methylated amorphous SiO2 (a model of SiOCH), with 2.8 Si-CH3 and 1.4 OH per nm², carrying the product of O-H* + MoCp2H2 → O-MoH2(C5H5)* + CpH, H2 adsorbed, 1.45 nm² slab cell, gas phase at 10 Pa
functional: transition-state theory on rev-vdW-DF2//r2SCAN+rVV10
remark: not checked against measurements; one patch of a glass that a learned potential made; the slab may have a lower form
log10 of the equilibrium fractional coverage by the intact molecule, ignoring reactions (250 °C): -9.2

clean W(110), (cyclopentadienyl)tris(dimethylamido)hafnium adsorbed on a full inhibitor layer of butyltrihydroxysilane (bound by Si(nBu)(OH)3 → SiC4H11O3* + ½ H2; 5.4 per nm²), less one molecule per cell,, 1.48 nm² slab cell, gas phase at 10 Pa
functional: transition-state theory on rev-vdW-DF2//r2SCAN+rVV10
remark: not checked against measurements; the reference layer relaxed to a lower form; with estimated vibrations
log10 of the equilibrium fractional coverage by the intact molecule, ignoring reactions (250 °C): -9.7

chlorinated monoclinic HfO2(-111), with 2.3 terminal Cl and 6.9 bridging Cl per nm², MoO2Cl2 adsorbed, 1.31 nm² cell, gas at 10 Pa
functional: transition-state theory on optB88-vdW//r2SCAN+rVV10
remark: not checked against measurements; includes the strain of a crowded layer
log10 of the equilibrium fractional coverage by the intact molecule, ignoring reactions (250 °C): -8.3

clean (100)-oriented TiN surface, Mo(CO)6 adsorbed on a full inhibitor layer of ethanol (bound by EtOH → C2H5O* + ½ H2; 6.7 per nm²), 1.78 nm² slab cell, gas phase at 10 Pa
functional: transition-state theory on r2SCAN+rVV10
remark: not checked against measurements; its electronic state is in doubt; with estimated vibrations
log10 of the equilibrium fractional coverage by the intact molecule, ignoring reactions (250 °C): -10.0